Simulation summary

| Compound | Case | Functional | Result |
|---|---|---|---|
| an intermediate of the gas-phase ligand exchange CuI + Al(CH3)2Cl → CuCl + Al(CH3)2I | singlet, with both the old and the new bonds | ωB97X-D3(BJ) | Al-I distance (bond that the reaction forms) 2.76 Å; Al-I Mayer bond order (bond that the reaction forms) 0.47 |
| protonolysis reaction Al(CH3)2I(g) + HI(g) → Al(CH3)I2(g) + CH4(g) | - | ωB97X-D3(BJ) | Al-I distance (new bond in the first product) 2.44 Å; Al-I Mayer bond order (new bond in the first product) 1.23; Hirshfeld charge on the Al in the first product 0.44 e; H-C distance (new bond in the second product) 1.10 Å; H-C Mayer bond order (new bond in the second product) 1.00 |